Calculated properties

Re-segregated Mo(110)/TiN(001) coincidence interface, minimum-energy site, areal solute density 1/0.84 nm⁻², commensurate 12:10 surface cells, θ = 26.2°, ε(TiN) = -1.9%, -4.1%
functional: DFT (r2SCAN)
remark: an idealized interface, with no sites tried inside the TiN
nearest Mo neighbour distance from the Re solute: 2.57 angstrom
Bader charge on the Re solute atom: -0.80 e
Voronoi cell volume of the Re solute: 15.7 Å³